Compound & Symmetry & Case & Functional & Theoretical smallest direct gap [eV] \\
\hline
rhombohedral K$_2$RbBiF$_6$ & No. 146 & +3% (11-20) biaxial strain & DFT-LDA & 4.867 \\
trigonal Cd$_2$Zn$_2$SeTe$_3$ & No. 156 & - & HSE06 hybrid DFT & 1.071 \\